Simulation summary

ScFeGe in P31m by DFT (PBE) => lattice constant a 6.482 Å, lattice constant c 3.961 Å
rock salt tin monophosphide by DFT (PBE) => lattice constant a 5.593 Å, density 5.684 g/cm³, mean distance to the nearest neighbour 2.796 Å, mean distance from P to its 6 nearest neighbours 2.796 Å; vs measured: a = 5.536 Å (NaCl type), density 5.86 g/cm³ (NaCl type, high-pressure phase quenched to ambient, powder X-ray diffraction)
Sc3InN4 in R-3m, S substituting for N (next to 3 In and 3 Sc), 1 in 16 by DFT (PBEsol) => lattice constant a 3.227 Å, lattice constant c 31.53 Å, mean distance from the doped site to its 6 nearest neighbours 2.447 Å, change in volume per atom 3.182 %
GeSi3 in C2/m by DFT (PBE) => lattice constant a 13.00 Å, lattice constant b 3.917 Å, lattice constant c 6.788 Å, density 3.062 g/cm³, mean distance to the nearest neighbour 2.386 Å, β of the conventional cell 100.0 °
Cs2CuNbSe4 in Fddd, Zn at the Cu position, 25% Zn doping by DFT (PBEsol) => lattice constant a 5.844 Å, lattice constant b 14.29 Å, lattice constant c 25.17 Å, mean distance from the doped site to its 4 nearest neighbours 2.437 Å, change in volume per atom 0.989 %
TiMoN2 in P-3m1 by DFT (PBEsol) => lattice constant a 2.833 Å, lattice constant c 5.531 Å, density 7.422 g/cm³, mean distance to the nearest neighbour 2.128 Å, shortest distance between two atoms 2.114 Å
W3HfS8 in P-6m2 by PBE+D3(BJ) => lattice constant a 3.234 Å, lattice constant c 24.18 Å
rhenium in P63/mmc by DFT (PBE) => lattice constant a 2.774 Å, lattice constant c 8.949 Å, density 20.74 g/cm³, mean distance to the nearest neighbour 2.751 Å, shortest distance between two atoms 2.751 Å; vs measured: Re (hcp, P63/mmc): density 21.02 g/cm³ (293 K)